Simulation summary

transition-state theory on optB88-vdW//r2SCAN+rVV10 (no better than guessing on published processes) gives the initial uptake of HfCl4 after the inhibitor 1-hexyne (100 Pa; a full layer wherever it stays) on clean Cu(111) vs. amorphous SiO2 with 4.1 OH/nm² (at 10 Pa precursor) (remark: r2SCAN+rVV10 missed its lab check on sticking probabilities; first steps on ideal surfaces, not a film's selectivity; one patch of a glass that a learned potential made; the limits are for a further step that takes 1 s or no time; the slab has a lower form; this approach missed its lab check on selectivity; uptake on Cu(111) may be too low) a lower limit of log10 of the uptake rate on Cu(111) over that on SiO2 (150 °C) of -8.1 and a upper limit of log10 of the uptake rate on Cu(111) over that on SiO2 (150 °C) of 0.0.